{"compound": "2H-MoTe2", "system": "Si substitutional on Mo", "method": "DFT-HSE06", "nearest-neighbor Si-Te distance (charge state -2) [Å]": 2.60, "magnitude of the Si displacement from its lattice site for defect charge -2 [Å]": 0.91}